Computed values

With GGA-PBE, we obtain for TaNb2C3 (R32) (+3% uniaxial strain along [0001]) a density of states within about 0.2 eV of the Fermi level of 0.821 states/eV per atom.